Computed values

DFT-r2SCAN run on Ag2PtMg8 (C2/m, #12) finished: worst-axis resistivity scaling figure of merit ρ0 × λ = 16.1 ×10⁻¹⁶ Ω m²
DFT-r2SCAN run on Sc2Y3 (C2/c, #15) finished: worst-axis resistivity scaling figure of merit ρ0 × λ = 30.0 ×10⁻¹⁶ Ω m², spin polarization P of the electric current = 9 %
DFT-r2SCAN run on Au6Sr5Ba (Cmmm, #65) finished: worst-axis resistivity scaling figure of merit ρ0 × λ = 13.9 ×10⁻¹⁶ Ω m²
DFT-r2SCAN run on ZrV2Ru5B2 (P4/mbm) finished: worst-axis resistivity scaling figure of merit ρ0 × λ = 86.3 ×10⁻¹⁶ Ω m²
DFT-r2SCAN run on Am2CeO6 (P-3m1, #164) finished: worst-axis resistivity scaling figure of merit ρ0 × λ = 273 ×10⁻¹⁶ Ω m², spin polarization P of the electric current = 100 %
r2SCAN+rVV10 run on AgSn2Se3S (R-3m) finished: worst-axis resistivity scaling figure of merit ρ0 × λ = 26.6 ×10⁻¹⁶ Ω m²
r2SCAN+rVV10 run on Ca4RhCuZn2 (P-6m2) finished: worst-axis resistivity scaling figure of merit ρ0 × λ = 19.6 ×10⁻¹⁶ Ω m²
DFT-r2SCAN run on InMg5Sc2 (Amm2, #38) finished: worst-axis resistivity scaling figure of merit ρ0 × λ = 21.2 ×10⁻¹⁶ Ω m²
DFT-r2SCAN run on MnFe4B2P (I4/mcm) finished: worst-axis resistivity scaling figure of merit ρ0 × λ = 13.1 ×10⁻¹⁶ Ω m², spin polarization P of the electric current = 36 %
DFT-r2SCAN run on ScTa2C2 (C2/c) finished: worst-axis resistivity scaling figure of merit ρ0 × λ = 27.7 ×10⁻¹⁶ Ω m²
DFT-r2SCAN run on Zn2NbTi3 (Cmmm, #65) finished: worst-axis resistivity scaling figure of merit ρ0 × λ = 20.9 ×10⁻¹⁶ Ω m², spin polarization P of the electric current = 3 %
DFT-r2SCAN run on AuCa2Ge2Si (Fmmm, #69) finished: worst-axis resistivity scaling figure of merit ρ0 × λ = 102 ×10⁻¹⁶ Ω m²
DFT-r2SCAN run on Cr14WV (Cmmm, #65) finished: worst-axis resistivity scaling figure of merit ρ0 × λ = 27.5 ×10⁻¹⁶ Ω m², spin polarization P of the electric current = -2 %
DFT-r2SCAN run on LaSc2Au4Al (R-3m) finished: worst-axis resistivity scaling figure of merit ρ0 × λ = 35.3 ×10⁻¹⁶ Ω m²
DFT-r2SCAN run on Pd4Ni3V2 (C2/m, #12) finished: worst-axis resistivity scaling figure of merit ρ0 × λ = 23.8 ×10⁻¹⁶ Ω m²
DFT-r2SCAN run on AlAg2Sc (P6_3/mmc, #194) finished: worst-axis resistivity scaling figure of merit ρ0 × λ = 18.1 ×10⁻¹⁶ Ω m²
DFT-r2SCAN run on InHf6Sb2 (P-62m, #189) finished: worst-axis resistivity scaling figure of merit ρ0 × λ = 86.7 ×10⁻¹⁶ Ω m²
r2SCAN+rVV10 run on SnIn2NiTe (P4/mmm, #123) finished: worst-axis resistivity scaling figure of merit ρ0 × λ = 44.3 ×10⁻¹⁶ Ω m²
DFT-r2SCAN run on SnZnRh (P4/nmm, #129) finished: worst-axis resistivity scaling figure of merit ρ0 × λ = 12.6 ×10⁻¹⁶ Ω m²
DFT-r2SCAN run on PdY2Si2 (C2/m, #12) finished: worst-axis resistivity scaling figure of merit ρ0 × λ = 39.4 ×10⁻¹⁶ Ω m², spin polarization P of the electric current = 10 %
DFT-r2SCAN run on Rh6Zn5As (Immm) finished: worst-axis resistivity scaling figure of merit ρ0 × λ = 15.2 ×10⁻¹⁶ Ω m²
DFT-r2SCAN run on HfZr5N3 (Cmmm) finished: worst-axis resistivity scaling figure of merit ρ0 × λ = 27.7 ×10⁻¹⁶ Ω m²
DFT-r2SCAN run on Mg8Zn2Sn (C2/m) finished: worst-axis resistivity scaling figure of merit ρ0 × λ = 15.1 ×10⁻¹⁶ Ω m²
DFT-r2SCAN run on Co4YGe (Cmmm, #65) finished: worst-axis resistivity scaling figure of merit ρ0 × λ = 19.9 ×10⁻¹⁶ Ω m²